Calculated properties

KCdCl3 in Pnma, (101) surface, ending in Cl over K; r2SCAN+rVV10; γ_surf: 0.28 J/m²
zircon-type ErPO4, vacant oxygen site (VO); r2SCAN with HSE06 band edges (remark: further charges may be stable; 4f levels left out); charge-state transition level (2+/0) referenced to the VBM: 2.79 eV; charge-state transition level (2+/0) under the CBM: 5.30 eV; charge-state transition level (0/2-) referenced to the VBM: 6.84 eV; charge-state transition level (0/2-) under the CBM: 1.25 eV
CsCdAsSe3 in No. 14, vacant selenium site (VSe), site 4e at 0.21 0.11 0.47, in the growth that favours it most; r2SCAN+rVV10 with HSE06 band edges (remark: further charges may be stable); energy of formation for net charge +2 with the electron chemical potential at the VBM: -0.13 eV; energy of formation for net charge +1 with the electron chemical potential at the VBM: 0.43 eV; energy of formation for net charge 0 with the electron chemical potential at the VBM: 1.36 eV
(001) Li3RhH6 surface in No. 62, H termination above half a plane of Li and 2 H; r²SCAN; surface relaxation Δz of the outer H atoms (relative to the slab center, outward positive): -0.09 Å
BaGeF6 in R-3m, (10-10) surface, ending in F (out of 3 F) over 2 F (out of 3 F) and BaGe; r²SCAN; surface relaxation Δz of the outer F atoms (relative to the slab center, outward positive): -0.05 Å
zincblende GaAs, hydrogen–copper defect pair (H_i–Cu_Ga); HSE06; charge-state transition level (0/-) referenced to the VBM: 0.15 eV; charge-state transition level (0/-) under the CBM: 1.20 eV
MoS2 in No. 194, interstitial lithium (Li_i) diffusion, bulk 2H, +1 charge state; r²SCAN; energy barrier for migration within the (0 0 1) plane: 0.53 eV
(111) Co3CuN surface in No. 221, half a plane of N termination above Co3Cu; r²SCAN; surface relaxation Δz of the outer N atoms (relative to the slab center, outward positive): -0.09 Å